crystal, symmetry, system, functional, remark, result
antipolar orthorhombic (Pbca) HfO2 with La on 12.5% of the cation sites and Ta on 12.5% of the cation sites, -, "stress-free, one quasi-random Hf24La4Ta4O64 cell", r2SCAN+rVV10, -, effective coordination number of La 6.8; mean bond length of La 2.366 Å; effective coordination number of Hf 6.7; mean bond length of Hf 2.141 Å; effective coordination number of Ta 6.5; mean bond length of Ta 2.045 Å
"titanium-doped tetragonal-phase Hf0.5Zr0.5O2 (P42/nmc), doping level 6.25% of cation sites", -, "lattice-matched to the polar phase's (111) plane under -2% biaxial strain, own minimum-energy orientation, cation disorder from a single Hf15Zr15Ti2O64 SQS", PBEsol, "the same calculation in r2SCAN+rVV10 missed its lab check; the tetragonal cell is distorted, and is tetragonal only on average", "mean static permittivity (at fixed strain) 26.7; static permittivity normal to the film (at fixed strain, with its fourfold axis at about 55° to the film's normal) 24.3; lowest principal static permittivity (at fixed strain) 19.0; middle principal static permittivity (at fixed strain) 26.6; highest principal static permittivity (at fixed strain) 34.6"
rocksalt (RS) Al0.67Sc0.33N supercell with 6.25 substitutional Zn atoms per 100 cation sites and 2.08 compensating vacancies per 100 N sites, -, "fully relaxed, single Al29Sc16Zn3N47 SQS", r2SCAN+rVV10, -, effective coordination number of N 5.7; mean bond length of N 2.096 Å
"bare NiSi(010), in the setting Pnma, whose b is the shortest axis", -, "reaction Ru(tmm)(CO)3 → Ru(tmm)(CO)2* + CO* (Ru(tmm)(CO)3 = tricarbonyl(trimethylenemethane)ruthenium) at a full inhibitor layer of aniline (bound by aniline → C6H6N* + H*; 2.7 per nm²), less one molecule per cell,, 1.13 nm² cell, gas at 10 Pa", transition-state theory on r2SCAN+rVV10, "not checked against measurements; from a constrained structure, not a true saddle; other bonds change too; the product can fall back, so it assumes a further step that takes 1 s; the slab has a lower form; the top may be a constrained point on the way into the layer; with estimated vibrations", "log10 of the net rate per site in s⁻¹, ignoring competing reactions (150 °C) -2.6; log10 of the net rate per site in s⁻¹, ignoring competing reactions (250 °C) -2.5; log10 of the net rate per site in s⁻¹, ignoring competing reactions (350 °C) -3.3"
aqueous cleavage of the Si-O bond of Si(CH(CH3)2)(OH)2-OSiH3 (a cluster model of a low-k film or a silane's monolayer) by HF2⁻, -, "3 added explicit waters, c(etchant) = 1 mol/L, along the associative path", ωB97M-V/SMD//B3LYP-D4, this method missed its lab check, electronic energy of the reactant complex relative to the separated reactants -48.1 kJ/mol; electronic energy of the first transition state relative to the separated reactants (Si-F forms) -16.0 kJ/mol; electronic energy of the intermediate relative to the separated reactants (adduct) -24.9 kJ/mol; electronic energy of the second transition state relative to the separated reactants (Si-O breaks and H transfer) -19.9 kJ/mol; electronic energy of the product complex relative to the separated reactants -51.7 kJ/mol
decomposition of chemisorbed or physisorbed CH3NCH2 to surface-bound CH3NCH and H on N/Ti-terminated TiN(100), -, -, rev-vdW-DF2, not checked against measurements, reaction energy (each species adsorbed separately) 0.70 eV
a shorted capacitor of tetragonal (P4mm) PbTiO3 (001) between V(001) electrodes, -, "16 cation planes thick, ending in TiO2 below and PbO above, bcc V strained to fit the film, abrupt single-domain model, polarized toward the top interface", r2SCAN+rVV10, "not checked against measurements; the electrode is strained by up to 7.9%; carriers spilled into the film in r2SCAN+rVV10, so barriers and fields reflect a pinned band edge, not the interface", out-of-plane polarization in the film's middle as a share of the bulk's 105 %
MoF adsorbed on the Mo(110) surface precovered with 7.1 × 10^14 N atoms/cm², -, cell cross-section 1.12 nm^2, r2SCAN+rVV10//rev-vdW-DF2, the same calculation in rev-vdW-DF2 missed its lab check on clean surfaces, "formation energy (against Mo(s), HF(g) and H2(g)) -0.81 eV; change in adsorption energy from the clean surface (positive if weaker) -0.40 eV"
reaction RhCp(CO)2(g) → Rh(s) + 19/4 C(s) + CO2(g) + 5/4 CH4(g), -, -, RPBE//rev-vdW-DF2, "this method missed its lab check, putting depositions too far uphill", electronic reaction energy -2.49 eV; reaction free energy with each gas at 1 bar (200 °C) -2.91 eV; reaction free energy with each gas at 1 bar (300 °C) -3.00 eV; reaction free energy with each gas at 1 bar (400 °C) -3.07 eV
"AsH3 adsorbed on the clean, buckled-dimer Ge(100)-p(2×2) surface", -, "adsorbed as the whole molecule, 0.78 per square nanometre", r2SCAN+rVV10, "this method missed its lab check; at best metastable, as a reacted form is lower in r2SCAN+rVV10", adsorption energy (negative if bound) -0.82 eV
"In-Ga-Zn oxide (amorphous, 1:1:4 metal atomic ratio)", -, "Zn atom (neighbours O at 1.97, 2.02, 2.03, 2.22 and 2.35 Å; H at 1.88 Å; nearest metal Zn at 2.99 Å; 1.88 Å from the defect) at interstitial H (charge 0; as H on metal; nearest metals Zn at 1.8 Å, Zn at 1.9 Å, Zn at 2.9 Å, Zn at 2.9 Å and Ga at 3.2 Å)", LAK on r2SCAN geometries, a learned potential made the glass; this form is never the stable one in HSE06, net s spin on the atom (in its PAW sphere) -0.009 electrons; net p spin on the atom (in its PAW sphere) -0.005 electrons; net d spin on the atom (in its PAW sphere) 0.049 electrons
perovskite SrTiO3 with 1 Ba for Sr in 4 formula units, -, "(001) film at +1% biaxial strain, space group Pm, pseudocubic axes a ≤ b", LDA, not checked against measurements; for one orientation of the dopants, lattice constant a 3.918 Å; lattice constant b 3.918 Å; lattice constant c 3.851 Å; volume per formula unit 59.11 Å³; mean bond angle at the anions that join octahedra 173.9 degrees
"loss of one H atom from adsorbed CH3C(CH2)CH3 to the Cu(111) surface, leaving CH3C(CH)CH3* and H*", -, -, rev-vdW-DF2, -, C-H distance in the transition state (breaking bond) 1.70 Å; magnitude of the transition state's imaginary frequency (rigid slab) 1050 cm-1; net Bader charge on the adsorbate in the transition state -0.28 e; zero-point correction to the forward barrier -0.20 eV
diamond (C), -, "O-vacancy complex (OC–VC), q = -2, S = 1, approx. Cs point group", HSE06, -, net spin on all the C atoms 1.98 electrons; net spin on all the O atoms 0.02 electrons
aqueous [VOF2(OH)(H2O)2] complex, -, "distorted octahedron, spin multiplicity 1", ωB97M-V/SMD//B3LYP-D4 with no outer waters, -, HOMO energy -11.881 eV; LUMO energy (may be a diffuse state) -0.854 eV; continuum solvation energy -108.7 kJ/mol; dipole moment 10.64 D
gaseous FeF2(CO)4, -, name: tetracarbonyldifluoroiron, binary-encounter-Bethe (BEB) theory on Hartree-Fock orbitals with an ωB97M-V threshold, not checked against measurements; Hartree-Fock's electronic state may differ from DFT's; a ground state's spin is unsure, peak total electron-impact ionization cross section 14.5 Å²; electron energy at the peak of the ionization cross section 112 eV
"wz-AlN:Mg,V with 16.7% Mg and 8.33% V as percentages of all cation sites", -, "σ = 0, monodomain, single SQS configuration, Al36Mg8V4N48", PBEsol, the same calculation in r2SCAN+rVV10 missed its lab check, "piezoelectric constant d33 9.1 pm/V; piezoelectric constant d31 -3.5 pm/V; piezoelectric constant d15 -2.9 pm/V; piezoelectric constant d33,f of a clamped film (along c) 6.28 pm/V"
CH3C(C)O* → CH3CO* + C* on Ru(0001), -, -, RPBE//rev-vdW-DF2, -, activation barrier from the adsorbed reactant 0.51 eV
ZrAl3, #139, "(101) surface plane, outer planes as cut: Al/Zr/Al/Al at depths of 0.0/0.5/1.0/1.5 Å, axes: 4.0 × 4.0 × 17.3 Å", RPBE//rev-vdW-DF2, not checked against measurements, surface energy (at mid-range chemical potentials) 1.5 J/m2
bare NiAl(110), -, "surface Al atom (bonded to 6 Ni and 3 Al, and to F of the adsorbate; 0.2 Å above the adsorbate-free surface's top heavy atom) beside reacted ClF3 (split into Cl (on Al and Ni) and 3 × F (on Al)), coverage 1.08 per nm²", PBEsol ΔSCF on r2SCAN+rVV10 geometries, "its lab check passed, but had no case like this; other products may be lower", core-level Al 2p3/2 binding-energy shift (relative to the substrate's own line) 0.18 eV
monoclinic (P21/c) Hf0.5Zr0.5O2 with Gd on 12.5% and Ge on 6.25% of cation sites and compensating vacancies on 3.12% of O sites, -, "fully relaxed, single Hf13Zr13Gd4Ge2O62 SQS", r2SCAN+rVV10, -, monoclinic angle 99.1 degrees; volume per cation site 35.32 Å³
"tin-doped tetragonal-phase ZrO2 (P42/nmc), doping level 6.25% of cation sites", -, "fully relaxed, single Zr30Sn2O64 SQS", HSE06, the same calculation in r2SCAN+rVV10 missed its lab check, mean static permittivity (at fixed strain) 59.0; lowest principal static permittivity (at fixed strain) 18.4; middle principal static permittivity (at fixed strain) 77.7; highest principal static permittivity (at fixed strain) 81.1
Ir(111)-(2×2) with 0.25 ML of O in fcc sites, -, "Cl atom (in Cl3Si; bonded to Si, and to Ir of the surface) of reacted Si2Cl6 (split into Cl2Si (on Ir and O), Cl3OSi (with O from the slab, on Ir) and Cl (on Ir)), coverage = 0.98/nm2", r2SCAN on r2SCAN+rVV10 geometries, other products may be lower, "Bader charge of Cl (ground state) -0.67 e; Bader charge of Cl (with the core hole, counting its charge) -0.05 e; adsorbate's gain of Bader electrons with the core hole (which overstates the charge transfer) 0.50"
Cl_i in amorphous Ga2O3, -, "site where it relaxes to chloride at q = -1, with Cl–Ga bonds of 2.31 and 2.35 Å, Fermi level at the CBM, referenced to ½Cl2", HISS, a learned potential made the glass; not checked against measurements; one site in one model, formation energy (charge -1) -2.05 eV